When a pair made of boron replacing silicon and interstitial hydrogen in hafnon (HfO4Si) (charge -1, spin 1/2, about C1 symmetry, nucleus: O with 1 B at 1.44 Å and 2 Hf at 2.12 to 2.26 Å, 1.44 Å from the atom with the most spin) is calculated with r²SCAN on HSE06 geometries (remark: this charge is never the stable one), the quadrupole coupling eQVzz/h of ¹⁷O is -4.04 MHz and the net spin on the atom (in its Voronoi cell) is 0.042 electrons.
When a pair made of nitrogen replacing oxygen and zirconium replacing hafnium in o-HfO2 (Pca21, orthorhombic) (charge 0, spin 1/2, on the O site with 3 Hf at a mean 2.10 Å, about C1 symmetry, nucleus: O with 1 Zr at 2.04 Å and 2 Hf at 2.13 to 2.16 Å, 2.68 Å from the atom with the most spin) is calculated with r²SCAN on HSE06 geometries (remark: the electron may be partly the host's own), the quadrupole coupling eQVzz/h of ¹⁷O is 1.61 MHz and the net spin on the atom (in its Voronoi cell) is 0.046 electrons.
We ran r²SCAN on HSE06 geometries on a pair made of carbon replacing oxygen and germanium replacing zirconium in monoclinic O2Zr (charge +1, spin 1/2, on the O site with 4 Zr at a mean 2.21 Å, about C1 symmetry, nucleus: O with 3 Zr at 2.09 to 2.18 Å, 2.73 Å from the atom with the most spin) (remark: this charge is never the stable one) and found that its quadrupole coupling eQVzz/h of ¹⁷O is -1.21 MHz and its net spin on the atom (in its Voronoi cell) is 0.020 electrons.
We ran HSE on Ga on Al's site next to a vacancy of O in θ-Al2O3 (C2/m) (charge +1, spin 1/2, on the Al site with 4 O at a mean 1.77 Å and the O site with 3 Al at a mean 1.83 Å, about Cs symmetry, nucleus: O with 4 Al at 1.85 to 2.00 Å, 4.05 Å from the atom with the most spin) (remark: this charge is never the stable one; the sign means little, as η is near 1) and found that its quadrupole coupling eQVzz/h of ¹⁷O is -1.85 MHz and its field-gradient asymmetry η is 0.95.
We ran r²SCAN on HSE06 geometries on Cr on Mg's site in MgO (Fm-3m) (charge +1, spin 3/2, about Oh symmetry, nucleus: O with 1 Cr at 2.02 Å and 5 Mg at 2.12 to 2.21 Å, 2.02 Å from the atom with the most spin, mean of 6 alike) and found that its quadrupole coupling eQVzz/h of ¹⁷O is -2.27 MHz and its net spin on the atom (in its Voronoi cell) is 0.030 electrons.
When a pair made of magnesium replacing silicon and magnesium replacing silicon in alpha-quartz O2Si (P3221, trigonal) (charge -1, spin 1/2, about C1 symmetry, nucleus: O with 1 O at 1.32 Å and 1 Si at 1.70 Å, 1.32 Å from the atom with the most spin) is calculated with r²SCAN on HSE06 geometries, the quadrupole coupling eQVzz/h of ¹⁷O is -13.7 MHz and the net spin on the atom (in its Voronoi cell) is 0.267 electrons.
When Sc on Hf's site next to Sr on Hf's site in HfZrO4 (Pc) (polar orthorhombic phase, Hf and Zr in alternate (001) planes, charge 0, spin 1/2, about C1 symmetry, nucleus: O with 1 O at 2.08 Å, 2 Zr at 2.19 to 2.32 Å and 2 Hf at 2.20 to 2.25 Å, 2.08 Å from the atom with the most spin) is calculated with r²SCAN on HSE06 geometries (remark: a lower, rearranged state exists), the quadrupole coupling eQVzz/h of ¹⁷O is -5.13 MHz and the net spin on the atom (in its Voronoi cell) is 0.343 electrons.